Calculated properties

LiCo3Fe3Si4 (R3m); DFT-PBE; density: 6.032 g/cm^3; nearest-neighbor distance averaged over all atoms: 2.353 Å; a: 4.877 Å; c lattice constant: 18.58 Å; avg. distance from Si to its 6 NNs: 2.390 Å
monoclinic CSi$_5$ (No. 12); DFT-PBEsol; density: 2.570 g/cm^3; nearest-neighbor distance averaged over all atoms: 2.078 Å; a: 18.70 Å; b-axis lattice constant: 3.558 Å; c lattice constant: 6.284 Å; lattice angle β of the conventional cell: 109.5 deg
Ir2PdNiGe4 (Pm); DFT-PBEsol; density: 11.62 g/cm^3; nearest-neighbor distance averaged over all atoms: 2.428 Å; a: 5.489 Å; b-axis lattice constant: 3.588 Å; c lattice constant: 6.095 Å; lattice angle β of the conventional cell: 90.30 deg
tetragonal Co$_2$NiRuSi$_8$ (No. 139); DFT-PBEsol; density: 5.247 g/cm^3; nearest-neighbor distance averaged over all atoms: 2.323 Å; a: 5.370 Å; c lattice constant: 11.03 Å; avg. distance from Ni to its 8 NNs: 2.349 Å; avg. distance from Ru to its 8 NNs: 2.417 Å
monoclinic Bi$_2$InSbTe$_6$ (No. 8); PBE+D3(BJ); density: 7.276 g/cm^3; nearest-neighbor distance averaged over all atoms: 3.012 Å; a: 20.15 Å; b-axis lattice constant: 4.336 Å; c lattice constant: 7.479 Å; lattice angle β of the conventional cell: 97.15 deg
Zn2ZrTiO6 (C2/m); DFT-PBE; density: 4.742 g/cm^3; nearest-neighbor distance averaged over all atoms: 1.957 Å; a: 12.69 Å; b-axis lattice constant: 3.167 Å; c lattice constant: 6.720 Å; lattice angle β of the conventional cell: 108.4 deg
cubic Li$_2$CdCl$_4$ (No. 227); DFT-PBEsol; density: 3.018 g/cm^3; nearest-neighbor distance averaged over all atoms: 2.486 Å; a: 10.57 Å; avg. distance from Cd to its 4 NNs: 2.462 Å
SiGe7 (P-43m); DFT-PBE; density: 4.740 g/cm^3; nearest-neighbor distance averaged over all atoms: 2.465 Å; a: 5.728 Å; avg. distance from Ge to its 4 NNs: 2.485 Å; avg. distance from Si to its 4 NNs: 2.450 Å